DFT results

- amorphous MoO3 with 4.1 OH per nm² (a model of molybdenum's native oxide), carrying the product of O-H* + Ru(acac)3 → O-Ru(acac)2* + Hacac, H2 adsorbed, cell footprint 1.46 nm²: transition-state theory on rev-vdW-DF2//r²SCAN+rVV10 (remark: not checked against measurements; one patch of a glass that a learned potential made; the precursor's own reaction is doubtful) log10(k_des/s⁻¹) for molecular desorption at 150 °C 12.5, log10(k_des/s⁻¹) for molecular desorption at 250 °C 12.5, log10(k_des/s⁻¹) for molecular desorption at 350 °C 12.5, log10(k_des/s⁻¹) for molecular desorption at 450 °C 12.4
- methylated amorphous SiO2 (a model of SiOCH), with 2.8 Si-CH3 and 1.4 OH per nm², carrying the product of O-H* + Mo(cht)(CO)3 → O-Mo(CO)3(cht·H)*, H2 adsorbed, cell footprint 1.45 nm²: transition-state theory on HSE06-D3(BJ)//r²SCAN+rVV10 (remark: not checked against measurements; one patch of a glass that a learned potential made; the precursor's own reaction is doubtful; the slab may have a lower form) log10(k_des/s⁻¹) for molecular desorption at 150 °C 12.8, log10(k_des/s⁻¹) for molecular desorption at 250 °C 12.9, log10(k_des/s⁻¹) for molecular desorption at 350 °C 12.9, log10(k_des/s⁻¹) for molecular desorption at 450 °C 12.8
- clean molybdenum (110) surface, (cyclopentadienyl)indium adsorbed on a full inhibitor layer of (dimethylamino)trimethylsilane (bound by SiMe3(NMe2) → SiC5H14N* + ½ H2; 2.0 per nm²), cell footprint 1.54 nm²: transition-state theory on r²SCAN+rVV10 (remark: not checked against measurements; it binds more strongly between the inhibitors; rates may be too high at low temperature; with estimated vibrations) log10(k_des/s⁻¹) for molecular desorption at 150 °C 12.4
- (0001) facet of hexagonal La2O3 bearing 10.0 hydroxyl (OH) groups per square nanometer, bis(ethylcyclopentadienyl)ruthenium adsorbed on a full inhibitor layer of butanethiol (bound by BuSH + OH* → C4H9S* + H2O; 5.8 per nm²), cell footprint 1.20 nm²: transition-state theory on r²SCAN+rVV10 (remark: not checked against measurements; crowded by its periodic images; the slab has a lower form; the surface has many forms, and lower ones may exist; with estimated vibrations) log10(k_des/s⁻¹) for molecular desorption at 150 °C 12.6